Q: What does PET-MAD-S 1.6 (machine-learned potential) give for InSbTe3 (space group R3m) (remark: doubtful: it includes the strain energy of another functional's geometry)?
A: The energy of formation is -0.27 eV/atom.

Q: What does r2SCAN give for AlIn₅As₆ (space group Pmm2)?
A: The energy of formation is -0.42 eV/atom.

Task: estimate the PBEsol result for GaZnAu (space group P6̄2m).
Answer: energy of formation -0.16 eV/atom

Task: estimate the PBE result for SnCuAg₂ (space group P2₁/m) (remark: doubtful: it includes the strain energy of another functional's geometry).
Answer: energy of formation 0.07 eV/atom

Q: What does PET-OMAD-S (machine-learned potential) give for gamma-Nb₄N₃ (space group I4/mmm)?
A: The energy of formation is -1.19 eV/atom.

Q: What does r2SCAN give for TiMo3N4 (space group P-6m2)?
A: The energy of formation is -0.84 eV/atom.

Q: What does LDA give for rutile HfO₂ (remark: doubtful: it includes the strain energy of another functional's geometry)?
A: The energy of formation is -3.93 eV/atom.
In the lab, HfO2 (phase not stated) shows a formation enthalpy of -271.5 kcal/mol (298 K).

Task: estimate the SevenNet-l3i5 (machine-learned potential) result for GaAlInScO₆ (space group Cm).
Answer: energy of formation -2.48 eV/atom